Compound	System	Functional	Remark	Energy of the initial configuration referenced to the lone neutral dangling bond, a free H2 molecule and a hole at the Si0.75Ge0.25 VBM [eV]
Si DB (Si_3 back-bonded) near SiO2/Si0.75Ge0.25(001), with Si0.75Ge0.25 strained to Si	0.8 Å into the Si0.75Ge0.25 from interface 2, total charge +1, reaction: Si-H + H in a bond of the channel → bare Si + H2	HISS	one path at one site in one model; the H2 is bound to the site; the reactants have a lower arrangement; the same calculation in HSE06 missed its lab check	-0.35